DFT results

PET-OMat-S (machine-learned potential) predicts that NiCo2Pd in P3m1 has an incompressibility of 184 GPa.
PET-MAD-S 1.6 (machine-learned potential) gives the silver germanide Ag₅Ge in C2/m an incompressibility of 86 GPa.